Simulation summary

Compound & Method & Remark & Result \\
\hline
ZrN/GaN(000-1) stack & r2SCAN with HSE06 band edges & this method failed its lab check & electron barrier -0.25 eV; hole barrier 3.40 eV \\
bcc Ta(100) contact on tetragonal BaCu$_{2}$O$_{2}$(112) & r2SCAN+rVV10 with HSE06 band edges & this method failed a lab check: a barrier's change between two metals on one substrate & electron barrier 0.67 eV; hole barrier 1.92 eV \\
Rh$_{2}$Ge/InP(001) stack & r2SCAN with HSE06 band edges & this method failed a lab check: a barrier's change between two contacts on one III–V crystal; this method failed a lab check: a barrier's change between two nitrides or other such compounds on Si or Ge & electron barrier 0.49 eV; hole barrier 0.84 eV \\
LaRh$_{3}$/ZnS(110) stack & r2SCAN with HSE06 band edges & this method failed its lab check & electron barrier 0.93 eV; hole barrier 2.43 eV \\
ErAs/6H-SiC(000-1) stack & r2SCAN with HSE06 band edges & this method failed its lab check; 4f levels left out & electron barrier 2.67 eV; hole barrier 0.24 eV \\
amorphous Si0.9P0.1O2.05 on GaN & r2SCAN with hybrid band edges & a learned potential made the glass; this method failed a lab check: barrier for electrons & electron barrier 4.011 eV \\
hexagonal WN(10-10) contact on cubic GaN(100) & r2SCAN+rVV10 with HSE06 band edges & this method failed a lab check: a barrier's change between two metals on one substrate & electron barrier 1.28 eV; hole barrier 1.73 eV \\
cubic Co$_{2}$MnSi(111) contact on monoclinic LaNbO$_{4}$(22-1) & r2SCAN+rVV10 with HSE06 band edges & this method failed a lab check: a barrier's change between two metals on one substrate & electron barrier 1.24 eV; hole barrier 4.02 eV \\
YAs on In2AsP(001) & r2SCAN with HSE06 band edges & this method failed a lab check: a barrier's change between two contacts on one III–V crystal; this method failed a lab check: a barrier's change between two nitrides or other such compounds on Si or Ge & electron barrier 0.27 eV; hole barrier 0.48 eV \\
1L MoSSe (Se side down)/Cu(100) & r2SCAN+rVV10 with HSE06 band edges & this method failed a lab check: a barrier's change between two contacts, against spectra & electron barrier 0.78 eV; hole barrier 1.168 eV \\
a-Al$_{0.7}$Y$_{0.3}$O$_{1.09}$N$_{0.27}$/GaN heterojunction & r2SCAN with hybrid band edges & a learned potential made the glass; this method failed a lab check: barrier for electrons & electron barrier 1.552 eV \\
tetragonal MoSi$_{2}$(101) contact on monoclinic HgCdO$_{2}$(11-1) & r2SCAN+rVV10 with HSE06 band edges & this method failed a lab check: a barrier's change between two metals on one substrate & electron barrier -0.09 eV; hole barrier 1.94 eV \\
Hf$_{2}$Au/β-Ga$_{2}$O$_{3}$(100) stack & r2SCAN with HSE06 band edges & this method failed its lab check & electron barrier -0.02 eV; hole barrier 4.21 eV \\
cubic LaTe(100) contact on tetragonal Sr$_{4}$As$_{2}$O(101) & r2SCAN+rVV10 with HSE06 band edges & this method failed a lab check: a barrier's change between two metals on one substrate & electron barrier 0.30 eV; hole barrier 1.45 eV \\
ZrNi3 on GaN(0001) & r2SCAN with HSE06 band edges & this method failed its lab check & electron barrier 1.57 eV; hole barrier 1.58 eV \\
Ti3Pt on Ga2AsSb(110) & r2SCAN with HSE06 band edges & this method failed its lab check & electron barrier -0.10 eV; hole barrier 0.51 eV \\
PdSn4 on CdZnTe2(110) & r2SCAN with HSE06 band edges & this method failed its lab check & electron barrier 0.72 eV; hole barrier 0.76 eV \\
NbSi$_{2}$/β-Ga$_{2}$O$_{3}$(001) stack & r2SCAN with HSE06 band edges & this method failed its lab check & electron barrier 0.53 eV; hole barrier 3.65 eV \\
La$_{3}$In/ZnO(10-10) stack & r2SCAN with HSE06 band edges & this method failed its lab check & electron barrier -0.36 eV; hole barrier 2.86 eV \\
Nb6C5 on ZnO(10-10) & r2SCAN with HSE06 band edges & this method failed its lab check & electron barrier -0.16 eV; hole barrier 2.66 eV \\
AuCu$_{3}$/CdTe(001) stack & r2SCAN with HSE06 band edges & this method failed its lab check & electron barrier 0.35 eV; hole barrier 0.89 eV \\
WN on ZnTe(110) & r2SCAN with HSE06 band edges & this method failed its lab check & electron barrier 0.97 eV; hole barrier 0.99 eV \\
CuPd(110) coating on corundum-type In$_{2}$O$_{3}$(11−20) & r2SCAN+rVV10 with HSE06 band edges & - & electron barrier -0.13 eV \\
La/β-Ga$_{2}$O$_{3}$(001) stack & r2SCAN with HSE06 band edges & this method failed its lab check & electron barrier -0.09 eV; hole barrier 4.28 eV \\
CaSi on diamond(110) & r2SCAN with HSE06 band edges & this method failed its lab check & electron barrier 4.42 eV; hole barrier 0.87 eV \\
cubic ScPd$_{3}$(111) contact on β-TeO$_{3}$(0001) & r2SCAN+rVV10 with HSE06 band edges & this method failed a lab check: a barrier's change between two metals on one substrate & electron barrier 0.23 eV; hole barrier 2.91 eV \\
Fm-3m Pd(100) on F-43m BN(110) & r2SCAN+rVV10 with HSE06 band edges & this method failed a lab check: a barrier's change between two metals on one substrate & electron barrier 3.19 eV; hole barrier 2.60 eV \\
amorphous Ta0.8Sr0.2O2.2 on GaN & r2SCAN with hybrid band edges & a learned potential made the glass; this method failed a lab check: barrier for electrons & electron barrier 1.695 eV \\
1L WSSe (S side down)/ZrSiTe & r2SCAN+rVV10 with HSE06 band edges & this method failed a lab check: a barrier's change between two contacts, against spectra & electron barrier 0.934 eV; hole barrier 0.996 eV \\
tetragonal InBi(001) contact on cubic CaSe(100) & r2SCAN+rVV10 with HSE06 band edges & this method failed a lab check: a barrier's change between two metals on one substrate & electron barrier 1.74 eV; hole barrier 1.10 eV \\
cubic ZrN(100) contact on orthorhombic perovskite NaMgF$_{3}$(101) & r2SCAN+rVV10 with HSE06 band edges & this method failed a lab check: a barrier's change between two metals on one substrate & electron barrier 2.02 eV; hole barrier 7.58 eV \\
trigonal Sc$_{2}$C(0001) contact on tetragonal YPO$_{4}$(100) & r2SCAN+rVV10 with HSE06 band edges & this method failed a lab check: a barrier's change between two metals on one substrate & electron barrier 2.78 eV; hole barrier 5.09 eV \\